First-principles data

With ωB97X-D3(BJ), we obtain for the reactant complex (RC) for HfF₄ + (CH₃)₃CNH₂ → Hf((CH₃)₃CNH)F₃ + HF (protolysis, gas phase) (multiplicity = 1) a H-F distance (bond that the reaction forms) of 2.53 Å and a H-F Mayer bond order (bond that the reaction forms) of 0.00.
Calculations on the transition state for the gas-phase protolysis reaction Ru(OH)₂F₃ + H₂O → Ru(OH)₃F₂ + HF (S = 1/2 pathway) with ωB97X-D3(BJ) yield a H-F distance (forming bond) of 1.17 Å and a H-F Mayer bond order (forming bond) of 0.46.
Calculations on the pre-reaction complex of the gas-phase silylation MoF₅ + SiHCl₃ → Mo(SiCl₃)F₄ + HF (doublet state) with ωB97X-D3(BJ) yield a H-F distance (bond that the reaction forms) of 2.63 Å and a H-F Mayer bond order (bond that the reaction forms) of 0.00.